First-principles data

* thermal ALD, film: RhAl, starting surface: RhAl(110), mixed Al/Rh termination, pulse sequence: RhH(PF<sub>3</sub>)<sub>4</sub>, Al(CH<sub>3</sub>)<sub>3</sub>, H<sub>2</sub>, doses: 10 Pa for 2 s then 100 Pa for 10 s then 100 Pa for 10 s, with 5 s purges: a mean-field microkinetic model on RPBE//rev-vdW-DF2 (worse than guessing on published processes) (remark: this model missed its lab check; growth from the precursor alone may be false; no growth of RhAl, with solid C favoured; that may be false, as this functional puts deposition too far uphill; not yet steady) net per-cycle Al growth at 300 °C 0.12 atoms/nm², net per-cycle Rh growth at 300 °C 0.00 atoms/nm²
* thermal ALD of CuAl2 on Al-terminated θ-CuAl2(001) from Cu(acac)2, then AlCl3, then H2, doses: 10 Pa for 2 s then 100 Pa for 10 s then 100 Pa for 10 s, with 5 s purges, acac: acetylacetonate: a mean-field microkinetic model on rev-vdW-DF2 (worse than guessing on published processes) (remark: this model missed its lab check; the precursor already loosens a ligand as it lands; the model has no sink for the precursor's carbon, so any that stays limits growth; saturation is unsure, as dense layers rebuild the surface; no growth of CuAl2, with solid Al2O3 favoured; that may be false, as this functional puts deposition too far uphill; not yet steady) net per-cycle Al growth at 300 °C -0.032 atoms/nm², net per-cycle Cu growth at 300 °C -0.014 atoms/nm²
* thermal ALD of Al3Sc on Al/Sc-terminated Al3Sc(111) from ScBr3, then Al(CH3)2Cl, then H2, doses: 10 Pa for 2 s then 100 Pa for 10 s then 100 Pa for 10 s, with 5 s purges: a mean-field microkinetic model on rev-vdW-DF2 (worse than guessing on published processes) (remark: this model missed its lab check; saturation is unsure, as dense layers rebuild the surface; the cycles deposit an excess of the co-reactant's metal, off the film's composition, with solid C favoured; the co-reactant alone keeps depositing its own metal) net per-cycle Al growth at 400 °C 42 atoms/nm², net per-cycle Sc growth at 400 °C 0.35 atoms/nm²
* thermal ALD of Al3Ti on Al-terminated Al3Ti(110) from Ti(C6H6)2, then Al(C2H5)3, doses: 10 Pa for 2 s then 100 Pa for 10 s, with 5 s purges: a mean-field microkinetic model on rev-vdW-DF2 (worse than guessing on published processes) (remark: this model missed its lab check; the model has no sink for the precursor's carbon, so any that stays limits growth; saturation is unsure, as dense layers rebuild the surface; no growth of Al3Ti, with solid TiC favoured; that may be false, as this functional puts deposition too far uphill) net per-cycle Al growth at 200 °C 0.00 atoms/nm², net per-cycle Ti growth at 200 °C 0.00 atoms/nm², net per-cycle Al growth at 400 °C 0.00 atoms/nm², net per-cycle Ti growth at 400 °C 0.00 atoms/nm²
* thermal ALD of TiAl on Al-terminated γ-TiAl(110) from Ti(N(CH3)2)3Cp, then Al(CH3)2Cl, then H2, doses: 10 Pa for 2 s then 100 Pa for 10 s then 100 Pa for 10 s, with 5 s purges: a mean-field microkinetic model on RPBE//rev-vdW-DF2 (worse than guessing on published processes) (remark: this model missed its lab check; the model has no sink for the precursor's carbon, so any that stays limits growth; no growth of TiAl, with solid C favoured; that may be false, as this functional puts deposition too far uphill; not yet steady) net per-cycle Al growth at 300 °C 0.40 atoms/nm², net per-cycle Ti growth at 300 °C 0.00 atoms/nm²
* CoAl thermal ALD with alternating Co<sub>2</sub>(CO)<sub>8</sub> and Al(CH<sub>3</sub>)<sub>3</sub> pulses, Co<sub>2</sub>(CO)<sub>8</sub> first, on CoAl(110) with mixed Al–Co termination, doses: 10 Pa for 2 s then 100 Pa for 10 s, with 5 s purges: a mean-field microkinetic model on RPBE//rev-vdW-DF2 (worse than guessing on published processes) (remark: this model missed its lab check; growth from the precursor alone may be false; the model has no sink for the precursor's carbon, so any that stays limits growth; unlimited, CVD-like growth from an endless supply of gas, off the film's composition, with solid C favoured) net per-cycle Al growth at 100 °C 0.00 atoms/nm², net per-cycle Co growth at 100 °C 27 atoms/nm², net per-cycle Al growth at 200 °C 0.00 atoms/nm², net per-cycle Co growth at 200 °C 68 atoms/nm²
* thermal ALD of NiAl on Al/Ni-terminated NiAl(110) from Ni(iPr-dad)2, then Al(N(CH3)2)3, then H2, doses: 10 Pa for 2 s then 100 Pa for 10 s then 100 Pa for 10 s, with 5 s purges, iPr-dad: 1,4-diisopropyl-1,4-diazabutadiene: a mean-field microkinetic model on rev-vdW-DF2 (worse than guessing on published processes) (remark: this model missed its lab check; the model has no sink for the precursor's carbon, so any that stays limits growth; no growth of NiAl, with solid AlN favoured; that may be false, as this functional puts deposition too far uphill; the co-reactant alone keeps depositing its own metal; not yet steady) net per-cycle Al growth at 200 °C 0.13 atoms/nm², net per-cycle Ni growth at 200 °C 0.00 atoms/nm²
* thermal ALD of RuAl on Al-terminated RuAl(100) from Ru(tmm)(CO)3, then Al(CH3)3, doses: 10 Pa for 2 s then 100 Pa for 10 s, with 5 s purges, tmm: trimethylenemethane: a mean-field microkinetic model on RPBE//rev-vdW-DF2 (worse than guessing on published processes) (remark: this model missed its lab check; growth from the precursor alone may be false; the model has no sink for the precursor's carbon, so any that stays limits growth; no growth of RuAl; that may be false, as this functional puts deposition too far uphill) net per-cycle Al growth at 100 °C 0.00 atoms/nm², net per-cycle Ru growth at 100 °C 0.00 atoms/nm²
* Al<sub>3</sub>Ta thermal ALD recipe (pulse 1: TaCp(CO)4, pulse 2: Al(C<sub>2</sub>H<sub>5</sub>)<sub>3</sub>, substrate: Al-terminated Al<sub>3</sub>Ta(110)), doses: 10 Pa for 2 s then 100 Pa for 10 s, with 5 s purges: a mean-field microkinetic model on RPBE//rev-vdW-DF2 (worse than guessing on published processes) (remark: this model missed its lab check; the model has no sink for the precursor's carbon, so any that stays limits growth; no growth of Al3Ta; that may be false, as this functional puts deposition too far uphill; not yet steady) net per-cycle Al growth at 200 °C 0.056 atoms/nm², net per-cycle Ta growth at 200 °C 0.00 atoms/nm²
* thermal ALD of IrAl on Al/Ir-terminated IrAl(110) from Ir(C2H4)2Cp, then Al(CH3)2Cl, then H2, doses: 10 Pa for 2 s then 100 Pa for 10 s then 100 Pa for 10 s, with 5 s purges: a mean-field microkinetic model on rev-vdW-DF2 (worse than guessing on published processes) (remark: this model missed its lab check; the model has no sink for the precursor's carbon, so any that stays limits growth; no growth of IrAl; that may be false, as this functional puts deposition too far uphill; not yet steady) net per-cycle Al growth at 100 °C 0.056 atoms/nm², net per-cycle Ir growth at 100 °C 0.052 atoms/nm²